EuMg(CO3)2 (R-3)
functional: DFT-r2SCAN
volume: 11.4 Å³ per atom

Rb2AgRhF6 (Fm-3m)
functional: DFT-r2SCAN
r2SCAN gap without the coupling: 2.02 eV

Ba5CaMg6 (Immm)
functional: DFT-r2SCAN
field gradient Vzz (Ca): 0.81 ×10²¹ V/m²
field gradient's asymmetry (Ca): 0.48
quadrupole coupling size (Ca): 0.803 MHz
highest NQR line (Ca): 0.168 MHz

HfNbCoSi2 (C2/m)
functional: DFT-r2SCAN
largest spin moment within a sphere: 0.79 μB